First-principles data

## O3-CrKO₂(101̄4) surface, O termination above KCr
r2SCAN+U results
surface energy σ: 0.7 J m⁻²

## TaInSr₂O₆(111̄) surface (space group C2/m, no. 12), Sr₀.₅O₀.₅ (out of Sr₂O₂) termination above O, from the bulk band edges
HSE06 results
CBM depth below vacuum: 0.3 eV

## GaZn₂F₈ (space group P1̄, no. 2)
r2SCAN+rVV10 results
μ_0M: 0.091 T
degree of spin polarisation at the Fermi energy: -100 %

## AlLaSi₂ (space group P3̄m1, no. 164), neutral Si vacancy (V_Si), 2d position, fractional coordinates 1/3, 2/3, 0.01, silicon-rich environment
r2SCAN results
E_form: 0.6 eV